Q: What does LC-ωPBE give for Sr2PbGeO4 [No. 25] (remark: doubtful: it includes the strain energy of another functional's geometry)?
A: The mixing enthalpy with respect to Pmmn SrGeO2 and Pmmn SrPbO2 is -0.997 meV/atom.